Simulation summary

[PBEsol ΔSCF on r2SCAN+rVV10 geometries] TiN(111), with a full layer of NH in the places of the next N, surface Ti atom (bonded to 3 N, and to 2 O of the adsorbate; 0.8 Å above the adsorbate-free surface's top heavy atom) beside intact adsorbed O2, coverage 1.08 per nm² (remark: its lab check passed, but had no case like this; an idealized termination; its calibration, in a metal, may not carry over; a bond of the surface opens): Ti 2p3/2 BE (vs. E_F, one-point calibration to experiment) = 455.43 eV